When the gas-phase reaction Pt(EtCp)2 → Pt(EtCp) + EtCp is calculated with PBE0-D3(BJ), the shortest Pt–C bond distance to the departing ligand in the reactant is 2.100 angstrom, the d<sub>max</sub>(Pt-C) to the leaving ligand in the reactant is 2.785 angstrom, the total Wiberg-Mayer bond index to the leaving ligand is 1.18, the Σq_Bader over the atoms of the leaving ligand, reactant state is -0.14 e and the electronic dissociation energy to unrelaxed fragments is 407 kJ/mol.